First-principles data

[HSE06+D3(BJ)] monoclinic Si2SSe3 (space group #8), Si-site Sb, doped with 12.5% antimony (remark: doubtful: the cells may be in different spin or electronic states, so their differences needn't come from the stated change): theoretical widest gap in the density of states around E_F = 1.069 eV, theoretical gap between the highest occupied and lowest unoccupied levels = 0.000 eV
[DD-PBE0] Ca2Al2O5 (space group Ima2), P substituting for O (site 3 of 3), 1 in 20 (remark: doubtful): theoretical widest gap in the density of states around E_F = 2.959 eV
[hybrid DFT (HSE06)] tetragonal Sn3GeSi2 (space group #119): theoretical widest gap in the density of states around E_F = 0.791 eV, theoretical gap between the highest occupied and lowest unoccupied levels = 0.791 eV
[hybrid DFT (HSE06)] monoclinic CsRbTe3 (space group #9), neutral Cs-on-Rb antisite, 30-atom host supercell: theoretical widest gap in the density of states around E_F = 1.118 eV, theoretical gap between the highest occupied and lowest unoccupied levels = 1.118 eV
[vdW-DF] orthorhombic barium aluminate (BaAl2O4) (space group #40): theoretical widest gap in the density of states around E_F = 4.262 eV, theoretical gap between the highest occupied and lowest unoccupied levels = 4.262 eV; vs measured: BaAl2O4 (P63): band gap = 5.8 eV (approximate)
[HISS] La2W3O12 (space group C2/c), Bi substituting for W (4-fold site), 1 in 6: theoretical widest gap in the density of states around E_F = 3.109 eV, theoretical gap between the highest occupied and lowest unoccupied levels = 0.000 eV, total magnetic moment per cell = 1 Bohr magnetons, maximum local spin moment = 0.252 Bohr magnetons
[r2SCAN+D3(BJ)] orthorhombic Zr2BrCl5 (space group #38): theoretical widest gap in the density of states around E_F = 2.037 eV, theoretical gap between the highest occupied and lowest unoccupied levels = 0.441 eV
[hybrid DFT (HSE06)] orthorhombic InGeI3 (space group #63), neutral missing I atom (site 2 of 2), 30-atom host supercell: theoretical widest gap in the density of states around E_F = 2.014 eV, theoretical gap between the highest occupied and lowest unoccupied levels = 0.000 eV
[optB88-vdW] rhombohedral CaMgSc4O8 (space group #160), Ca-site Bi, 1 of 4 replaced: theoretical widest gap in the density of states around E_F = 2.854 eV, theoretical gap between the highest occupied and lowest unoccupied levels = 0.000 eV
[DFT (r2SCAN)] rhombohedral Cd2Zn2S3Se (space group #160): theoretical widest gap in the density of states around E_F = 1.623 eV, theoretical gap between the highest occupied and lowest unoccupied levels = 1.623 eV
[r2SCAN+D3(BJ)] GaGeSe (space group R-3m): theoretical widest gap in the density of states around E_F = 0.674 eV, theoretical gap between the highest occupied and lowest unoccupied levels = 0.674 eV
[LAK] monoclinic In2AlAs3 (space group #5), In-site Hg (site 3 of 3), doped with 25% mercury: theoretical widest gap in the density of states around E_F = 0.827 eV, theoretical gap between the highest occupied and lowest unoccupied levels = 0.000 eV
[DFT (PBEsol)] cubic NaTl2AlF6 (space group #225): theoretical widest gap in the density of states around E_F = 4.292 eV, theoretical gap between the highest occupied and lowest unoccupied levels = 4.292 eV
[DFT (r2SCAN)] Cd2Mn3O8 (space group C2/m), S substituting for O (site 1 of 3), 1 in 16 (remark: not the ground state): theoretical widest gap in the density of states around E_F = 1.652 eV, theoretical gap between the highest occupied and lowest unoccupied levels = 1.652 eV
[hybrid DFT (HSE06)] orthorhombic NbVO5 (space group #62), Nb-site Mn, 1 of 4 replaced: theoretical widest gap in the density of states around E_F = 1.387 eV, theoretical gap between the highest occupied and lowest unoccupied levels = 1.097 eV, total magnetic moment per cell = 2 Bohr magnetons, maximum local spin moment = 2.620 Bohr magnetons
[DFT (r2SCAN)] ScGa5Al2N8 (space group Cm), Si substituting for Ga (site 5 of 5), 1 in 10: theoretical widest gap in the density of states around E_F = 2.821 eV, theoretical gap between the highest occupied and lowest unoccupied levels = 0.000 eV
[hybrid DFT (HSE06)] monoclinic NaLi2LaBi2 (space group #12), neutral missing Na atom, 24-atom host supercell: theoretical widest gap in the density of states around E_F = 0.559 eV, theoretical gap between the highest occupied and lowest unoccupied levels = 0.000 eV
[DFT (PBEsol)] FrCuO (space group Cmcm), F substituting for O, 12.5% F: theoretical widest gap in the density of states around E_F = 0.440 eV, theoretical gap between the highest occupied and lowest unoccupied levels = 0.000 eV
[DFT (LDA)] ZnBi2F12, neutral missing F atom (site 3 of 6) in a sheet, 30-atom host supercell: theoretical widest gap in the density of states around E_F = 3.695 eV, theoretical gap between the highest occupied and lowest unoccupied levels = 0.000 eV
[rVV10] trigonal Sn4PtS10 (space group #164), neutral missing S atom (site 4 of 5), 45-atom host supercell: theoretical widest gap in the density of states around E_F = 0.655 eV, theoretical gap between the highest occupied and lowest unoccupied levels = 0.655 eV
[r2SCAN+rVV10] 2H-YCuO2, Cu-site W, 1 of 8 replaced (remark: doubtful: the run may have ended in a false, metastable or unconverged electronic or spin state): theoretical widest gap in the density of states around E_F = 0.457 eV, theoretical gap between the highest occupied and lowest unoccupied levels = 0.000 eV; vs measured: undoped YCuO2 (phase not stated): optical gap = 3.5 eV
[TM] InGa3Se4 (space group Pmm2), neutral Ga-on-In antisite, 32-atom cell: theoretical widest gap in the density of states around E_F = 0.618 eV, theoretical gap between the highest occupied and lowest unoccupied levels = 0.618 eV
[DFT (PBEsol)] cubic Cs2LiYI6 (space group #225), neutral Y-on-Li antisite, 40-atom host supercell: theoretical widest gap in the density of states around E_F = 2.565 eV, theoretical gap between the highest occupied and lowest unoccupied levels = 0.000 eV
[B1WC] β-nickel oxalate, Ni-site Co, 1 of 4 replaced (remark: not the ground state): theoretical widest gap in the density of states around E_F = 3.366 eV, theoretical gap between the highest occupied and lowest unoccupied levels = 3.366 eV, total magnetic moment per cell = 9 Bohr magnetons, maximum local spin moment = 2.715 Bohr magnetons
[hybrid DFT (HSE06)] KBr3 (space group R-3m): theoretical widest gap in the density of states around E_F = 3.113 eV, theoretical gap between the highest occupied and lowest unoccupied levels = 3.113 eV
[hybrid DFT (HSE06)] In2Po5, In-site Zn in a sheet, 1 of 10 replaced: theoretical widest gap in the density of states around E_F = 1.295 eV, maximum local spin moment = 0.101 Bohr magnetons
[r2SCAN+rVV10] monoclinic RaCuB2O5 (space group #5): theoretical widest gap in the density of states around E_F = 1.708 eV, theoretical gap between the highest occupied and lowest unoccupied levels = 1.570 eV
[DSH] beta-beryllium oxide: theoretical widest gap in the density of states around E_F = 11.13 eV, theoretical gap between the highest occupied and lowest unoccupied levels = 11.13 eV; vs measured: BeO (wurtzite, P63mc): band gap = 10.5 eV (approximate value)
[DSH] monoclinic MgBrAt (space group #12): theoretical widest gap in the density of states around E_F = 4.553 eV, theoretical gap between the highest occupied and lowest unoccupied levels = 4.553 eV
[r2SCAN0] trigonal Ga7AlSe5S3 (space group #156): theoretical widest gap in the density of states around E_F = 2.816 eV, theoretical gap between the highest occupied and lowest unoccupied levels = 2.816 eV
[HISS] monoclinic MgCdSSe (space group #8), neutral missing Mg atom (next to 1 S and 3 Se), 36-atom host supercell: theoretical widest gap in the density of states around E_F = 2.142 eV, total magnetic moment per cell = 2 Bohr magnetons, maximum local spin moment = 0.444 Bohr magnetons
[hybrid DFT (HSE06)] cubic Rb2NaCuF6 (space group #225), Cu-site Zn, 1 of 4 replaced: theoretical widest gap in the density of states around E_F = 4.905 eV, theoretical gap between the highest occupied and lowest unoccupied levels = 1.016 eV, total magnetic moment per cell = 7 Bohr magnetons, maximum local spin moment = 1.211 Bohr magnetons